Calculated properties

crystal  symmetry  case  functional  remark  result
ordered Ga0.2Al0.8N  #82  (100) surface plane, 13.9 Å thin film  r2SCAN meta-GGA  -  calculated smallest valence-to-conduction band gap at the same k-point 1.266 eV
MgMnAu2  P4/mmm  Zn substituting for Mg, 1 in 8  vdW-DF2  doubtful: it includes the strain energy of another functional's geometry  substitution energy 1.11 eV
NiPt3O8  #164  -  r2SCAN+rVV10  -  D_calc 9.690 g/cc; mean nearest-neighbour (NN) spacing 1.956 angstrom; lattice parameter along the a axis 6.095 angstrom; unit-cell parameter c 4.111 angstrom; mean interatomic distance between nickel and its 6 nearest neighbouring atoms 1.912 angstrom; mean interatomic distance between platinum and its 6 nearest neighbouring atoms 2.024 angstrom
InGa3Al3Sb7  #44  neutral antisite aluminum on the gallium sublattice (site 3 of 3), supercell of 28 atoms  HSE06 hybrid DFT  -  calculated largest eigenvalue gap in the neighborhood of the Fermi level 1.195 eV; calculated E_LUMO − E_HOMO 1.195 eV
ZrNiCuAl  F-43m  Fe substituting for Cu, 1 in 8  HSE06 hybrid DFT  doubtful: it includes the strain energy of another functional's geometry  substitution energy 0.70 eV
Ba2AgAuAs2  #187  (11-20) surface plane, 6.8 Å thin film  DFT (PBEsol)  -  work function 3.62 eV
ordered In0.5Ga0.5As  #166  (11-20) surface plane, 7.7 Å thin film  r2SCAN+SOC  -  work function 4.84 eV
ilmenite NiTiO3  #148  substitutional silver on the nickel site, 1 out of 8  r2SCAN meta-GGA  not the ground state  net spin magnetization integrated over the cell 15 μ_B; largest on-site spin moment 1.672 μ_B
HfTa2Si2  #127  -  DFT-LDA  -  DOS near EF (about ±0.4 eV) 0.308 states/eV per atom
NiCuAl2  Fm-3m  (110) surface, 8.2 Å film  HISS  -  calculated electronic band gap 0.00 eV
Zr5Si3N  #193  substitutional antimony on the silicon site, 1 out of 12  r2SCAN meta-GGA  -  substitution energy 0.40 eV
NiAg2Cu5  Pmmm  -  HSE06 hybrid DFT  -  DOS near EF (about ±0.4 eV) 0.258 states/eV per atom